Simulation summary

a (10-10)-oriented layered hexagonal AlN surface (11.5 Å film) was studied in PBE, where its average nearest-neighbor distance ⟨dNN⟩ equals 1.902 angstrom, its separation of the film's two opposite outermost atomic planes equals 9.647 angstrom and its shortest interatomic distance d_min equals 1.875 angstrom.
Within PBE, a 2D form of Pt3S3TeSe2 is found to have an average nearest-neighbor distance ⟨dNN⟩ of 2.480 angstrom, an out-of-plane distance between the outermost atoms of 2.712 angstrom, a lattice parameter a of 6.413 angstrom, an average nearest-neighbor distance around Se (CN = 3) of 2.496 angstrom and an average nearest-neighbor distance around Te (CN = 3) of 2.642 angstrom.